r²SCAN+U predicts that Co₂F₁₅Sc₃ in P2/m, monoclinic has a largest local moment of 3.16 μ_B, a μ_0M of 0.00 T and a lowest energy among non-FM spin configurations, referenced to FM of -69 meV per magnetic atom. DFT-r2SCAN predicts that EuNi2Ge2 in I4/mmm has a largest local moment of 6.71 μ_B, a μ_0M of 0.00 T, an abs((N_↑ − N_↓)/(N_↑ + N_↓)) at E_F of 0.0 % and a lowest energy among non-FM spin configurations, referenced to FM of -14 meV per magnetic atom. r²SCAN+U predicts that MgMnO₅Sr₂ in Amm2, orthorhombic has a largest local moment of 2.49 μ_B, a μ_0M of 0.00 T and a lowest energy among non-FM spin configurations, referenced to FM of -2.7 meV per magnetic atom. r²SCAN+U+rVV10 gives Cl₆Fe₂Ti in C2/m, monoclinic a largest local moment of 3.61 μ_B, a μ_0M of 0.00 T and a lowest energy among non-FM spin configurations, referenced to FM of -14 meV per magnetic atom. PBE+U gives Fe₂Li₂O₁₁P₃ in Cm, monoclinic a largest local moment of 3.90 μ_B, a μ_0M of 0.00 T and a lowest energy among non-FM spin configurations, referenced to FM of -9 meV per magnetic atom. r²SCAN+rVV10 gives CrO₂Tl in P2₁/m, monoclinic a largest local moment of 2.36 μ_B, a μ_0M of 0.00 T and a lowest energy among non-FM spin configurations, referenced to FM of -46.4 meV per magnetic atom. r²SCAN+U gives CrF₃ in P4₂/mnm, tetragonal a largest local moment of 2.40 μ_B, a μ_0M of 0.00 T and a lowest energy among non-FM spin configurations, referenced to FM of -13 meV per magnetic atom. In the lab, CrF3 (rhombohedral VF3 type, R-3c) shows an ordered moment of 3 μB (for Cr, neutron diffraction). r²SCAN+rVV10 predicts that Br₂Gd₂N in R3̄m, rhombohedral has a largest local moment of 7.02 μ_B, a μ_0M of 1.48 T, an abs((N_↑ − N_↓)/(N_↑ + N_↓)) at E_F of 24 % and a lowest energy among non-FM spin configurations, referenced to FM of 0.0 meV per magnetic atom.